{"compound": "CuAu-I GaAlAs2", "system": "barium incorporated on the gallium sublattice, ordered alloy", "method": "DD-RSH-CAM", "nearest-neighbour Ba–As distance, charge state +1 [Å]": 2.89, "Δr(Ba) from the lattice site, q = +1 [Å]": 1.06, "nearest-neighbour Ba–As distance, charge state 0 [Å]": 2.94, "Δr(Ba) from the lattice site, q = 0 [Å]": 0.88, "nearest-neighbour Ba–As distance, charge state -1 [Å]": 2.98, "Δr(Ba) from the lattice site, q = -1 [Å]": 0.68}
{"compound": "zinc-blende AlAs", "space_group": "F-43m", "system": "Ba on Al's site", "method": "HSE06 hybrid DFT", "nearest-neighbour Ba–As distance, charge state +1 [Å]": 2.96, "Δr(Ba) from the lattice site, q = +1 [Å]": 1.18, "nearest-neighbour Ba–As distance, charge state 0 [Å]": 2.90, "Δr(Ba) from the lattice site, q = 0 [Å]": 1.03, "nearest-neighbour Ba–As distance, charge state -1 [Å]": 2.93, "Δr(Ba) from the lattice site, q = -1 [Å]": 0.85}